Simulation summary

According to r²SCAN+rVV10, an atomically thin sheet of HfZrS$_{2}$Se$_{2}$ in #12 (number of layers: 3) has an electron affinity of 5.23 eV.